First-principles data

O vacancy with added H and OH near the interface of SiO2 on Si(001) (model 3), 0.3 angstroms inside the silicon from interface 1 by HISS (remark: one site in one model; a lower structure may be missing; not checked against measurements) => passivation reaction energy (negative if exothermic) exchanging atoms with H2 molecules and O2 molecules (Fermi level at mid-gap of Si) -4.12 eV, passivation reaction energy (negative if exothermic) from H2O (Fermi level at mid-gap of Si) -1.36 eV